Q: What does SevenNet-0 (machine-learned potential) give for PtNi3 (space group C2/m) (ε_[010] = -1%, uniaxial)?
A: The energy difference ΔE with respect to the unstrained lattice is 0.969 meV per atom and the uniaxial stress σ (positive in tension) is -2.652 GPa.

Q: What does EAM (force field) give for Ti4Co5Ni (space group P4/mmm) (ε_[100] = +0.8%, uniaxial)?
A: The energy difference ΔE with respect to the unstrained lattice is 0.077 meV per atom and the uniaxial stress σ (positive in tension) is 0.229 GPa.

Task: estimate the MACE-MPA-0 (machine-learned potential) result for Hf3Co3GeSi2 (space group P-6) (strained +2.25% in shear between [11-20] and [0001]).
Answer: energy difference ΔE with respect to the unstrained lattice 3.180 meV per atom and shearing stress (τ) 3.057 GPa

Q: What does MACE-MPA-0+D3(BJ) (machine-learned potential) give for LuNbO4 (space group P2/c) (+1.5% biaxial strain in the (001) plane)?
A: The energy difference ΔE with respect to the unstrained lattice is 4.378 meV per atom and the mean biaxial stress (tension positive) is 3.795 GPa.

Q: What does PET-MAD-S 1.6 (machine-learned potential) give for Nb2CN (space group P4/nmm) (+3% uniaxial strain along [001])?
A: The energy difference ΔE with respect to the unstrained lattice is 13.06 meV per atom and the uniaxial stress σ (positive in tension) is 11.76 GPa.

Q: What does PET-OMat-S (machine-learned potential) give for calcite-type cadmium carbonate ((10-10) plane strained biaxially by -1.2%)?
A: The energy difference ΔE with respect to the unstrained lattice is 1.353 meV per atom and the mean biaxial stress (tension positive) is -1.494 GPa.

Task: estimate the DFT (PBEsol) result for In2GaP3 (space group Imm2) (strained +2.25% in shear between [010] and [001]).
Answer: energy difference ΔE with respect to the unstrained lattice 1.836 meV per atom and shearing stress (τ) 1.114 GPa

Q: What does DFT (PBEsol) give for AgCuO (space group Cmme) (ε_[001] = -1%, uniaxial)?
A: The energy difference ΔE with respect to the unstrained lattice is 0.090 meV per atom and the uniaxial stress σ (positive in tension) is -0.069 GPa.

Q: What does rVV10 give for platinum disulfide (space group P-3m1) (+2% (0001) biaxial strain, out-of-plane dimension fixed)?
A: The energy difference ΔE with respect to the unstrained lattice is 11.34 meV per atom and the mean biaxial stress (tension positive) is 4.619 GPa.

Task: estimate the DFT (PBEsol) result for Fe2NiB (space group I-4) ((001) plane strained biaxially by +1%) (remark: doubtful).
Answer: energy difference ΔE with respect to the unstrained lattice 2.552 meV per atom

Task: estimate the DFT (PBEsol) result for RbLiF2 (space group C2/c) (ε_[100] = +1%, uniaxial).
Answer: energy difference ΔE with respect to the unstrained lattice 0.241 meV per atom and uniaxial stress σ (positive in tension) 0.503 GPa

Q: What does vdW-DF-cx give for Ge2OF2 (space group C2/m) (-1.5% biaxial strain in the (001) plane)?
A: The energy difference ΔE with respect to the unstrained lattice is 0.686 meV per atom and the mean biaxial stress (tension positive) is -0.484 GPa.

Q: What does PET-MAD-S 1.6 (machine-learned potential) give for cubic perovskite cesium magnesium fluoride (+2.4% (001) biaxial strain, out-of-plane dimension fixed)?
A: The energy difference ΔE with respect to the unstrained lattice is 7.965 meV per atom and the mean biaxial stress (tension positive) is 3.340 GPa.

Task: estimate the DFT (PBEsol) result for an atomically thin sheet of In6TeS5 (+1.5% uniaxial strain along the shortest lattice vector).
Answer: energy difference ΔE with respect to the unstrained lattice 0.937 meV per atom and uniaxial membrane stress (negative in compression) 0.803 N/m

Q: What does GFN1-xTB (tight binding) give for PdNi3Si4 (space group Pm) (+1% uniaxial strain along [100], other dimensions held) (remark: doubtful: it relaxed to a cell whose proportions differ from the given one's by over 8%)?
A: The energy difference ΔE with respect to the unstrained lattice is 0.725 meV per atom and the uniaxial stress σ (positive in tension) is 1.636 GPa.

Q: What does MACE-MPA-0 (machine-learned potential) give for rutile-type silica (ε_[110] = -3.6%, uniaxial)?
A: The energy difference ΔE with respect to the unstrained lattice is 18.75 meV per atom and the uniaxial stress σ (positive in tension) is -21.36 GPa.